reaction Ru(dmbd)(CO)3* → Ru(CO)3* + dmbd* on Al-terminated RuAl(100) precovered with 22.3 Ru per nm², 1.61 nm² cell, dmbd: 2,3-dimethylbutadiene
functional: optB88-vdW//rev-vdW-DF2
remark: the same calculation in rev-vdW-DF2 missed its lab check on clean surfaces' barriers; the surface itself rearranges; the layer rearranges into a higher form than its reference, and a lower one may exist; the search may have missed a lower arrangement of the layer; no saddle was found on the path; it binds differently on the clean surface; the clean surface's value is doubtful
shift in the gas-referenced energy maximum of the proposed path relative to the clean surface: -3.97 eV